* pristine (100) surface of TiN, reaction Mo(CO)6 → Mo(CO)5* + CO* at a full inhibitor layer of butylphosphonic acid (bound by BuPO3H2 → PC4H10O3* + ½ H2; 5.6 per nm²), less one molecule per cell,, 1.78 nm² cell: r2SCAN+rVV10 (remark: not checked against measurements; a surface atom is drawn up, over an unknown barrier; from a constrained structure, not a true saddle) TS energy relative to separated reactants 5.08 eV, change in transition-state energy due to the inhibitor (inhibited − uninhibited, most favorable site on each) 6.17 eV
* amorphous Al2O3 with 7.2 OH per nm², reaction [C6H5N]H* + MoO2(acac)2 → [C6H5N]MoO2(acac)* + Hacac (MoO2(acac)2 = bis(acetylacetonato)dioxomolybdenum) at a full inhibitor layer of aniline (bound by aniline + OH* → C6H6N* + H2O; 4.5 per nm²), less one molecule per cell,, 1.11 nm² cell: HSE06-D3(BJ)//r2SCAN+rVV10 (remark: not checked against measurements; one patch of a glass that a learned potential made; the slab has a lower form) TS energy relative to separated reactants 0.89 eV, ΔEr for forming the adsorbed products from the non-interacting reactants -0.67 eV, reaction energy to the fully separated products, referenced to the separated reactants -0.14 eV
* pristine Ru(10-10), reaction [C6H5N]H* + Ru(EtCp)2 → [C6H5N]Ru(EtCp)* + EtCpH (Ru(EtCp)2 = bis(ethylcyclopentadienyl)ruthenium) at a full inhibitor layer of aniline (bound by aniline → C6H6N* + ½ H2; 3.3 per nm²), 0.92 nm² cell: r2SCAN+rVV10 (remark: not checked against measurements; a spectator ligand has slipped on or left its metal; an unconfirmed saddle; r2SCAN+rVV10's magnetism here may be an artefact) TS energy relative to separated reactants 2.42 eV
* bare Cu(111), reaction HfCl4 → HfCl3* + Cl* at a full inhibitor layer of 1,3-diisopropylimidazol-2-ylidene (bound by IiPr → IiPr*; 1.3 per nm²), less one molecule per cell,, 1.48 nm² cell: r2SCAN+rVV10 (remark: not checked against measurements) TS energy relative to separated reactants -1.39 eV, energy barrier with respect to the adsorbed state 0.19 eV, change in transition-state energy due to the inhibitor (inhibited − uninhibited, most favorable site on each) -0.27 eV, ΔEr for forming the adsorbed products from the non-interacting reactants -1.49 eV
* pristine Mo(110), reaction [C5H4N]* + MoO2Cl2 → Cl* + [C5H4N]MoO2Cl* at a full inhibitor layer of pyridine (bound by pyridine → C5H4N* + ½ H2; 4.6 per nm²), 1.54 nm² cell: r2SCAN+rVV10 (remark: not checked against measurements; from a constrained structure, not a true saddle) TS energy relative to separated reactants 0.02 eV
* a-SiO2 with a surface OH coverage of 4.1 per nm², reaction O-H* + MoCl5 → O-MoCl4* + HCl at a full inhibitor layer of benzoic acid (bound by PhCOOH + OH* → C7H5O2* + H2O; 3.4 per nm²), 1.45 nm² cell: optB88-vdW//r2SCAN+rVV10 (remark: not checked against measurements; a higher saddle may lie on the way; one patch of a glass that a learned potential made; the slab has a lower form) TS energy relative to separated reactants 2.08 eV, energy barrier with respect to the adsorbed state 2.97 eV, change in transition-state energy due to the inhibitor (inhibited − uninhibited, most favorable site on each) 2.71 eV
* a-HfO2 with a surface OH coverage of 6.7 per nm², reaction O-[C3H9Si]* + Y(MeCp)3 → O-Y(MeCp)2* + [C3H9Si]MeCp (Y(MeCp)3 = tris(methylcyclopentadienyl)yttrium) at a full inhibitor layer of (dimethylamino)trimethylsilane (bound by SiMe3(NMe2) + H* → SiC3H9* + C2H7N; 2.5 per nm²), less one molecule per cell,, 1.19 nm² cell: rev-vdW-DF2//r2SCAN+rVV10 (remark: not checked against measurements; a higher saddle may lie on the way; a spectator ligand has slipped on or left its metal; one patch of a glass that a learned potential made) TS energy relative to separated reactants 2.58 eV, energy barrier with respect to the adsorbed state 3.46 eV
* pristine W(110), reaction Hf(NMe2)4 → Hf(NMe2)3* + NMe2* (Hf(NMe2)4 = tetrakis(dimethylamido)hafnium) at a full inhibitor layer of tris(dimethylamino)(methyl)silane (bound by SiMe(NMe2)3 → SiC5H15N2* + C2H6N*; 1.3 per nm²), 1.48 nm² cell: r2SCAN+rVV10 (remark: not checked against measurements; the inhibitors move aside, over an unknown barrier) TS energy relative to separated reactants 1.84 eV, energy barrier with respect to the adsorbed state 2.77 eV, change in transition-state energy due to the inhibitor (inhibited − uninhibited, most favorable site on each) 5.42 eV, ΔEr for forming the adsorbed products from the non-interacting reactants 1.18 eV
* amorphous MoO3 with 4.1 × 10¹⁴ OH/cm² (model of Mo native oxide), reaction Ru(EtCp)(dmpd) → RuC14H20* (in which its Ru-C bond parts; Ru(EtCp)(dmpd) = (2,4-dimethylpentadienyl)(ethylcyclopentadienyl)ruthenium), 1.46 nm² cell: HSE06-D3(BJ)//r2SCAN+rVV10 (remark: r2SCAN+rVV10 missed its lab check on barriers; a spin crossing wasn't calculated; an approximate top, which may be no true saddle; its electronic state is in doubt; one patch of a glass that a learned potential made; the path was followed in a higher electronic state) TS energy relative to separated reactants -0.77 eV
* amorphous Si3N4 with 4.3×10¹⁴ cm⁻² NH2 and 4.3×10¹⁴ cm⁻² NH, reaction N-H* + Hf(NMe2)4 → N-Hf(NMe2)3* + HNMe2 (Hf(NMe2)4 = tetrakis(dimethylamido)hafnium) at a full inhibitor layer of benzoic acid (bound by PhCOOH + NH2* → C7H5O2* + NH3; 4.3 per nm²), less one molecule per cell,, 1.16 nm² cell: optB88-vdW//r2SCAN+rVV10 (remark: not checked against measurements; a higher saddle may lie on the way; its edge-sharing tetrahedra may be unusually reactive; one patch of a glass that a learned potential made; the slab has a lower form) TS energy relative to separated reactants 2.92 eV, energy barrier with respect to the adsorbed state 3.93 eV, change in transition-state energy due to the inhibitor (inhibited − uninhibited, most favorable site on each) 3.86 eV
* clean c-TaN(100), distorted, reaction [C2H5O]* + HfCl4 → Cl* + [C2H5O]HfCl3 at a full inhibitor layer of ethanol (bound by EtOH → C2H5O* + ½ H2; 7.8 per nm²), 1.54 nm² cell: rev-vdW-DF2//r2SCAN+rVV10 (remark: not checked against measurements; a structure isn't fully relaxed; from a constrained structure, not a true saddle; its electronic state is in doubt; the ideal slab's distortion is peculiar to this cell) TS energy relative to separated reactants 4.62 eV, energy barrier with respect to the adsorbed state 4.93 eV